Simulation summary

HSEsol gives the Pt5Cu(110) surface [C2/m] (8.0 Å film) a mean density of states in a window of roughly ±0.2 eV centred on E_F of 0.748 states/eV per atom.
DFT (PBEsol) predicts that the Nb5Cu(110) surface [P4/mmm] (9.3 Å film) has a mean density of states in a window of roughly ±0.2 eV centred on E_F of 1.074 states/eV per atom.
r2SCAN meta-GGA gives the Ni8Cu3(100) surface [C2/m] (7.5 Å film) a mean density of states in a window of roughly ±0.2 eV centred on E_F of 1.066 states/eV per atom, a spin polarisation in the vicinity of the Fermi level of -74.52 % and a largest atomic spin magnetic moment of 0.842 μ_B.
vdW-DF-cx gives V3Ir [Fm-3m] a mean density of states in a window of roughly ±0.2 eV centred on E_F of 0.743 states/eV per atom and an average Fermi velocity of 2.565 10⁵ m/s.
DFT-LDA gives a sheet of SnGeTe3 [P-31m] (2 layers) a mean density of states in a window of roughly ±0.2 eV centred on E_F of 0.357 states/eV per atom.
HSE06 hybrid DFT predicts that Nb5Se4 [I4/m] has a mean density of states in a window of roughly ±0.2 eV centred on E_F of 0.401 states/eV per atom.
r2SCAN meta-GGA gives the Pd2AuAg2In2(100) surface [C2/m] (9.1 Å film) a mean density of states in a window of roughly ±0.2 eV centred on E_F of 0.390 states/eV per atom.
r2SCAN meta-GGA gives the Y6In3O2(101) surface [I4/mmm] (9.1 Å film) a mean density of states in a window of roughly ±0.2 eV centred on E_F of 0.679 states/eV per atom.